DFT results

Formula, Space group, Functional, Result
Na4H3Cl, R-3m, r2SCAN meta-GGA, "electrons per atom (filled shells, H 1s) 1.6; band centre from the valence band top (filled shells, H 1s) -0.60 eV; electrons per atom (filled shells, Cl 3p) 5.8; band centre from the valence band top (filled shells, Cl 3p) -2.21 eV"
ScSbSe, P4/nmm, r2SCAN meta-GGA, "electrons per atom (filled shells, Sc 3d) 1.8; band centre from the Fermi level (filled shells, Sc 3d) -3.18 eV; electrons per atom (filled shells, Sb 5s) 1.7; band centre from the Fermi level (filled shells, Sb 5s) -9.42 eV; electrons per atom (filled shells, Sb 5p) 3.3; band centre from the Fermi level (filled shells, Sb 5p) -3.14 eV"
Zr2IrPt, Amm2, r2SCAN meta-GGA, "electrons per atom (filled shells, Zr 4d) 2.9; band centre from the Fermi level (filled shells, Zr 4d) -2.69 eV; electrons per atom (filled shells, Ir 5d) 8.0; band centre from the Fermi level (filled shells, Ir 5d) -2.91 eV; electrons per atom (filled shells, Pt 5d) 8.9; band centre from the Fermi level (filled shells, Pt 5d) -3.98 eV"
Co5RhPt6, Immm, r2SCAN meta-GGA, "electrons per atom (filled shells, Co 3d) 7.6; band centre from the Fermi level (filled shells, Co 3d) -2.85 eV; electrons per atom (filled shells, Rh 4d) 8.3; band centre from the Fermi level (filled shells, Rh 4d) -2.77 eV; electrons per atom (filled shells, Pt 5d) 9.0; band centre from the Fermi level (filled shells, Pt 5d) -3.75 eV"
Ce(OH)2F, P21/m, r²SCAN+U, "electrons per atom (filled shells, Ce 5d) 1.0; band centre from the valence band top (filled shells, Ce 5d) -5.60 eV; electrons per atom (filled shells, Ce 4f) 1.2; band centre from the valence band top (filled shells, Ce 4f) -0.23 eV; electrons per atom (filled shells, O 2p) 4.9; band centre from the valence band top (filled shells, O 2p) -4.96 eV"
Y2Cu2Sn3, Cmcm, r2SCAN meta-GGA, "electrons per atom (filled shells, Sn 5p) 3.0; band centre from the Fermi level (filled shells, Sn 5p) -3.16 eV"
SrMgAg, P-62m, r2SCAN meta-GGA, "electrons per atom (filled shells, Ag 4d) 9.9; band centre from the Fermi level (filled shells, Ag 4d) -5.11 eV"
Yb4Ge3Si, Pmm2, r2SCAN meta-GGA, "electrons per atom (filled shells, Ge 4p) 2.8; band centre from the Fermi level (filled shells, Ge 4p) -2.77 eV; electrons per atom (filled shells, Si 3p) 2.8; band centre from the Fermi level (filled shells, Si 3p) -2.77 eV"
Ba2NH, R-3m, r2SCAN meta-GGA, "electrons per atom (filled shells, Ba 5p) 6.0; band centre from the valence band top (filled shells, Ba 5p) -12.55 eV; electrons per atom (filled shells, N 2p) 4.7; band centre from the valence band top (filled shells, N 2p) -0.49 eV; electrons per atom (filled shells, H 1s) 1.6; band centre from the valence band top (filled shells, H 1s) -2.74 eV"
FeIn2TiO6, P1, r²SCAN+U, "electrons per atom (filled shells, Fe 3d) 6.2; band centre from the valence band top (filled shells, Fe 3d) -3.36 eV; electrons per atom (filled shells, In 5s) 0.5; band centre from the valence band top (filled shells, In 5s) -6.56 eV; electrons per atom (filled shells, In 5p) 0.7; band centre from the valence band top (filled shells, In 5p) -4.96 eV"
Pd8Al2Se, C2/m, r2SCAN meta-GGA, "electrons per atom (filled shells, Pd 4d) 9.3; band centre from the Fermi level (filled shells, Pd 4d) -2.91 eV; electrons per atom (filled shells, Al 3p) 2.0; band centre from the Fermi level (filled shells, Al 3p) -3.89 eV; electrons per atom (filled shells, Se 4p) 4.2; band centre from the Fermi level (filled shells, Se 4p) -5.56 eV"
Ti5Co6Ni, Immm, r2SCAN meta-GGA, "electrons per atom (filled shells, Ti 3d) 3.0; band centre from the Fermi level (filled shells, Ti 3d) -2.46 eV; electrons per atom (filled shells, Co 3d) 7.8; band centre from the Fermi level (filled shells, Co 3d) -2.56 eV; electrons per atom (filled shells, Ni 3d) 8.7; band centre from the Fermi level (filled shells, Ni 3d) -2.43 eV"
KTl2YBr6, R3, r²SCAN+rVV10, "electrons per atom (filled shells, K 3p) 6.0; band centre from the valence band top (filled shells, K 3p) -11.96 eV; electrons per atom (filled shells, Tl 6s) 2.0; band centre from the valence band top (filled shells, Tl 6s) -3.17 eV; electrons per atom (filled shells, Tl 6p) 0.7; electrons per atom (filled shells, Y 4d) 1.7"
BaCu2Sn, R-3m, r2SCAN meta-GGA, "electrons per atom (filled shells, Sn 5p) 3.9; band centre from the Fermi level (filled shells, Sn 5p) -2.76 eV"
KLiPuSe3, Cmcm, r²SCAN+rVV10, "electrons per atom (filled shells, K 3p) 6.0; band centre from the valence band top (filled shells, K 3p) -13.26 eV; electrons per atom (filled shells, Pu 6d) 2.5; electrons per atom (filled shells, Pu 5f) 5.1; band centre from the valence band top (filled shells, Pu 5f) -1.37 eV; electrons per atom (filled shells, Se 4p) 4.7"
Na3Sc2PuS6, C2/m, r2SCAN meta-GGA, "electrons per atom (filled shells, Sc 3d) 1.6; electrons per atom (filled shells, Pu 6d) 2.1; electrons per atom (filled shells, Pu 5f) 5.3; band centre from the valence band top (filled shells, Pu 5f) -0.58 eV; electrons per atom (filled shells, S 3p) 4.9; band centre from the valence band top (filled shells, S 3p) -3.00 eV"
C12H12Cl4N2Pt, P-1, r²SCAN+rVV10, "electrons per atom (filled shells, N 2p) 3.0; band centre from the valence band top (filled shells, N 2p) -7.24 eV; electrons per atom (filled shells, H 1s) 0.6; band centre from the valence band top (filled shells, H 1s) -7.00 eV; electrons per atom (filled shells, Pt 5d) 8.6; band centre from the valence band top (filled shells, Pt 5d) -1.44 eV"
CsAcMo2O7, P4/mmm, r²SCAN+U, "electrons per atom (filled shells, Mo 4d) 3.5; band centre from the valence band top (filled shells, Mo 4d) -5.13 eV; electrons per atom (filled shells, O 2p) 4.8; band centre from the valence band top (filled shells, O 2p) -4.01 eV"
LaSb3Te6, P21/m, r²SCAN+rVV10, "electrons per atom (filled shells, La 5d) 2.0; electrons per atom (filled shells, La 4f) 0.2; band centre from the valence band top (filled shells, La 4f) -1.52 eV; electrons per atom (filled shells, Sb 5s) 1.9; band centre from the valence band top (filled shells, Sb 5s) -9.00 eV; electrons per atom (filled shells, Sb 5p) 2.7"
MgFe2CoC, P4/mmm, r2SCAN meta-GGA, "electrons per atom (filled shells, Fe 3d) 6.7; band centre from the Fermi level (filled shells, Fe 3d) -2.59 eV; electrons per atom (filled shells, Co 3d) 7.7; band centre from the Fermi level (filled shells, Co 3d) -2.59 eV; electrons per atom (filled shells, C 2p) 3.7; band centre from the Fermi level (filled shells, C 2p) -5.24 eV"
Cs2Ca3(SO4)4, P21/c, r2SCAN meta-GGA, "electrons per atom (filled shells, Cs 5p) 6.0; band centre from the valence band top (filled shells, Cs 5p) -5.86 eV; electrons per atom (filled shells, S 3p) 1.2; band centre from the valence band top (filled shells, S 3p) -5.98 eV; electrons per atom (filled shells, O 2p) 5.0; band centre from the valence band top (filled shells, O 2p) -2.66 eV"
Sc2NiPd, P4/mmm, r2SCAN meta-GGA, "electrons per atom (filled shells, Sc 3d) 1.8; band centre from the Fermi level (filled shells, Sc 3d) -2.30 eV; electrons per atom (filled shells, Ni 3d) 8.9; band centre from the Fermi level (filled shells, Ni 3d) -1.94 eV; electrons per atom (filled shells, Pd 4d) 9.3; band centre from the Fermi level (filled shells, Pd 4d) -3.95 eV"
SrBi5, Cmmm, r²SCAN+rVV10, "electrons per atom (filled shells, Bi 6s) 1.9; band centre from the Fermi level (filled shells, Bi 6s) -10.82 eV; electrons per atom (filled shells, Bi 6p) 3.3; band centre from the Fermi level (filled shells, Bi 6p) -2.56 eV"
Pd9Al2Sb, P4/mmm, r2SCAN meta-GGA, "electrons per atom (filled shells, Pd 4d) 9.3; band centre from the Fermi level (filled shells, Pd 4d) -2.82 eV; electrons per atom (filled shells, Al 3p) 1.9; band centre from the Fermi level (filled shells, Al 3p) -3.87 eV; electrons per atom (filled shells, Sb 5s) 1.6; band centre from the Fermi level (filled shells, Sb 5s) -9.72 eV"
La5AgSn2, I4/mmm, r2SCAN meta-GGA, "electrons per atom (filled shells, La 5d) 2.3; band centre from the Fermi level (filled shells, La 5d) -1.31 eV; electrons per atom (filled shells, La 4f) 0.1; band centre from the Fermi level (filled shells, La 4f) -0.93 eV; electrons per atom (filled shells, Ag 4d) 9.8; band centre from the Fermi level (filled shells, Ag 4d) -4.54 eV"
Nd3SbO7, Cmcm, r2SCAN meta-GGA, "electrons per atom (filled shells, Nd 5d) 1.2; band centre from the valence band top (filled shells, Nd 5d) -2.25 eV; electrons per atom (filled shells, Sb 5s) 0.7; band centre from the valence band top (filled shells, Sb 5s) -7.87 eV; electrons per atom (filled shells, Sb 5p) 1.1; band centre from the valence band top (filled shells, Sb 5p) -4.44 eV"
LiSrTmCl6, P-31c, r²SCAN+rVV10, "electrons per atom (filled shells, Tm 5d) 1.7; electrons per atom (filled shells, Cl 3p) 5.6; band centre from the valence band top (filled shells, Cl 3p) -1.12 eV"
Lu5Tc2O12, C2/m, r2SCAN meta-GGA, "electrons per atom (filled shells, Lu 5d) 1.2; band centre from the valence band top (filled shells, Lu 5d) -3.79 eV; electrons per atom (filled shells, Lu 4f) 14; band centre from the valence band top (filled shells, Lu 4f) -2.82 eV; electrons per atom (filled shells, Tc 4d) 4.7; band centre from the valence band top (filled shells, Tc 4d) -4.37 eV"
Y2Pd3ZnGe4, P-4m2, r2SCAN meta-GGA, "electrons per atom (filled shells, Ge 4s) 1.4; band centre from the Fermi level (filled shells, Ge 4s) -8.98 eV; electrons per atom (filled shells, Ge 4p) 3.0; band centre from the Fermi level (filled shells, Ge 4p) -3.38 eV"
C3H6IN3S2, C2/c, r²SCAN+rVV10, "electrons per atom (filled shells, C 2p) 2.2; band centre from the valence band top (filled shells, C 2p) -6.08 eV; electrons per atom (filled shells, H 1s) 0.5; band centre from the valence band top (filled shells, H 1s) -7.14 eV; electrons per atom (filled shells, N 2p) 3.6; band centre from the valence band top (filled shells, N 2p) -5.22 eV"
W4Cr5, I4/mmm, r2SCAN meta-GGA, "electrons per atom (filled shells, W 5d) 5.0; band centre from the Fermi level (filled shells, W 5d) -2.98 eV; electrons per atom (filled shells, Cr 3d) 5.0; band centre from the Fermi level (filled shells, Cr 3d) -2.35 eV"
NiMn2I6, C2/m, r²SCAN+U+rVV10, "electrons per atom (filled shells, Ni 3d) 8.4; band centre from the valence band top (filled shells, Ni 3d) -4.03 eV; electrons per atom (filled shells, Mn 3d) 5.2; band centre from the valence band top (filled shells, Mn 3d) -4.00 eV; electrons per atom (filled shells, I 5p) 5.5; band centre from the valence band top (filled shells, I 5p) -2.19 eV"